{"compound": "Ag2Zn2TeO6(010) slab", "space_group": "C2/m", "system": "slab thickness = 9.2 Å", "method": "r²SCAN", "surface energy per unit area [J/m2]": 0.68}
{"compound": "MnBiO4(110) slab", "space_group": "I4_1/amd", "system": "slab thickness = 7.7 Å", "method": "GGA-PBEsol", "surface energy per unit area [J/m2]": 0.47}
{"compound": "Ge2SeTe(010) slab", "space_group": "Cm", "system": "slab thickness = 10.1 Å", "method": "GGA-PBEsol", "surface energy per unit area [J/m2]": 0.40}
{"compound": "CoNiCu6(11-20) slab", "space_group": "P3m1", "system": "slab thickness = 3.7 Å", "method": "SevenNet-l3i5 (machine-learned potential)", "surface energy per unit area [J/m2]": 1.73}
{"compound": "Na5InS4(001) slab", "space_group": "P2_1/m", "system": "slab thickness = 15.6 Å", "method": "GGA-PBEsol", "surface energy per unit area [J/m2]": 0.32}
{"compound": "TaMn2Si", "space_group": "Fm-3m", "system": "(110) surface, 6.2 Å film", "method": "GGA-PBEsol", "surface energy per unit area [J/m2]": 2.73}
{"compound": "AuAl(010) slab", "space_group": "Pnma", "system": "slab thickness = 3.5 Å", "method": "GGA-PBEsol", "surface energy per unit area [J/m2]": 1.22}
{"compound": "BaAgGa3(100) slab", "space_group": "I4mm", "system": "slab thickness = 4.5 Å", "method": "HSE", "remark": "doubtful: it includes the strain energy of another functional's geometry", "surface energy per unit area [J/m2]": 0.76}
{"compound": "Ag3Sn(100) slab", "space_group": "Imm2", "system": "slab thickness = 9.4 Å", "method": "MACE-MPA-0 (machine-learned potential)", "surface energy per unit area [J/m2]": 0.57}
{"compound": "LaScNi2Si2(11-20) slab", "space_group": "P-3m1", "system": "slab thickness = 8.2 Å", "method": "PET-OMat-S (machine-learned potential)", "surface energy per unit area [J/m2]": 1.41}
{"compound": "HfAgGe2(100) slab", "space_group": "P4/nmm", "system": "slab thickness = 7.7 Å", "method": "HSE", "remark": "doubtful: it includes the strain energy of another functional's geometry", "surface energy per unit area [J/m2]": 1.58}
{"compound": "MgPdGa", "space_group": "Pnma", "system": "(010) surface, 4.2 Å film", "method": "r²SCAN", "surface energy per unit area [J/m2]": 1.16}
{"compound": "BaMgAg(100) slab", "space_group": "P4/nmm", "system": "slab thickness = 7.0 Å", "method": "r²SCAN", "surface energy per unit area [J/m2]": 0.55}
{"compound": "BaCu2HfSe4(001) slab", "space_group": "I222", "system": "slab thickness = 4.2 Å", "method": "GGA-PBEsol", "surface energy per unit area [J/m2]": 0.24}
{"compound": "Mg4PdBi(001) slab", "space_group": "C2/c", "system": "slab thickness = 10.5 Å", "method": "PET-OMat-S (machine-learned potential)", "surface energy per unit area [J/m2]": 0.69}
{"compound": "MgCd3SeTe3(11-20) slab", "space_group": "P3m1", "system": "slab thickness = 9.0 Å", "method": "SevenNet-0 (machine-learned potential)", "surface energy per unit area [J/m2]": 0.17}